First-principles data

Crystal, System, Functional, Remark, Result
"In-Ga-Zn oxide (amorphous, 1:3:6 metal atomic ratio)", "Zn atom (bonded to 4 O; 3.65 Å from the defect) at interstitial H (charge +1; as a hydroxyl; nearest metals Zn at 2.4 Å, Zn at 2.5 Å, Zn at 2.7 Å, Ga at 2.9 Å and In at 2.9 Å)", r2SCAN meta-GGA, such values missed their lab check; a learned potential made the glass, nuclear quadrupole coupling constant C_Q of ⁶⁷Zn 20.0 MHz; asymmetry parameter η of the electric field gradient tensor 0.21
amorphous InGaZnO4 quenched at 3 K/ps, "Zn atom (with a share of the trapped electrons; neighbours O at 2.07, 2.12 and 2.16 Å; nearest metal Ga at 2.61 Å; 1.68 Å from the defect) at an O vacancy holding one H (charge -1; as H on metal; the missing O was bonded to 2 Ga and 1 Zn; nearest metals Ga at 1.6 Å, Zn at 1.7 Å, Ga at 2.1 Å, Ga at 3.1 Å and Zn at 3.5 Å)", r2SCAN meta-GGA, "such values missed their lab check; a learned potential made the glass; it may ionize in a larger cell; metals trap two of the electrons, and in HSE06 such forms are almost never as stable as charge +1; the sign means little, as η is near 1", nuclear quadrupole coupling constant C_Q of ⁶⁷Zn -16.0 MHz; asymmetry parameter η of the electric field gradient tensor 0.92
amorphous In-Zn oxide (In:Zn = 1:3), "Zn atom (bonded to 4 O; 2.44 Å from the defect) at interstitial H (charge -1; as a hydroxyl; nearest metals Zn at 2.2 Å, Zn at 2.4 Å, Zn at 2.4 Å, Zn at 2.4 Å and Zn at 2.4 Å)", HSE06 on r²SCAN geometries, "such values missed their lab check; a learned potential made the glass; it may ionize in a larger cell; metals trap two of the electrons, and in HSE06 such forms are almost never as stable as charge +1; the sign means little, as η is near 1", nuclear quadrupole coupling constant C_Q of ⁶⁷Zn -23.8 MHz
"In-Ga-Zn oxide (amorphous, 1:1:4 metal atomic ratio)", "Zn atom (bonded to 4 O at 1.90 to 2.07 Å), defect-free, melt-quenched sample 3", LAK on r²SCAN geometries, "such values missed their lab check; a learned potential made the glass; the sign means little, as η is near 1", nuclear quadrupole coupling constant C_Q of ⁶⁷Zn -22.0 MHz
"In-Ga-Zn oxide (amorphous, 1:1:2 metal atomic ratio)", "Zn atom (bonded to 4 O; to 5 O without the defect; 2.42 Å from the defect) at an O vacancy (charge +2; the missing O was bonded to 1 In, 1 Ga and 2 Zn; nearest metals Zn at 2.4 Å, In at 2.5 Å, Zn at 2.7 Å, Zn at 2.9 Å and Ga at 3.0 Å)", HSE06 on r²SCAN geometries, such values missed their lab check; a learned potential made the glass; includes a lasting rearrangement of the glass, nuclear quadrupole coupling constant C_Q of ⁶⁷Zn 20.9 MHz
amorphous In-Ga-Zn oxide (In:Ga:Zn = 4:2:3), "Zn atom (bonded to 5 O; 3.75 Å from the defect) at interstitial H (charge -1; as H on metal; nearest metals In at 1.8 Å, Zn at 2.3 Å, In at 2.8 Å, Zn at 3.0 Å and Zn at 3.1 Å)", HSE06 on r²SCAN geometries, such values missed their lab check; a learned potential made the glass; usually not the lowest form at this charge, nuclear quadrupole coupling constant C_Q of ⁶⁷Zn -9.9 MHz
a-GaZnO (Ga:Zn = 1:2), "Zn atom (bonded to 4 O; 3.88 Å from the defect) at interstitial H (charge +1; as a hydroxyl; nearest metals Zn at 2.5 Å, Zn at 2.5 Å, Zn at 2.5 Å, Zn at 2.9 Å and Ga at 2.9 Å)", HSE06 on r²SCAN geometries, such values missed their lab check; a learned potential made the glass, nuclear quadrupole coupling constant C_Q of ⁶⁷Zn 37.2 MHz
amorphous In-Ga-Zn oxide (In:Ga:Zn = 1:3:2), "Zn atom (bonded to 4 O at 1.87 to 2.17 Å), defect-free, quenched sample 3", HSE06 on r²SCAN geometries, such values missed their lab check; a learned potential made the glass, nuclear quadrupole coupling constant C_Q of ⁶⁷Zn 29.0 MHz
amorphous In-Ga-Zn oxide (In:Ga:Zn = 5:1:6), "Zn atom (bonded to 4 O; to 5 O without the defect; 2.38 Å from the defect) at an O vacancy holding one H (charge +1; as H on metal; the missing O was bonded to 2 In and 2 Zn; nearest metals Zn at 2.0 Å, In at 2.3 Å, Zn at 2.4 Å, In at 2.5 Å and Zn at 2.9 Å)", r2SCAN meta-GGA, such values missed their lab check; a learned potential made the glass, nuclear quadrupole coupling constant C_Q of ⁶⁷Zn 47.3 MHz; asymmetry parameter η of the electric field gradient tensor 0.38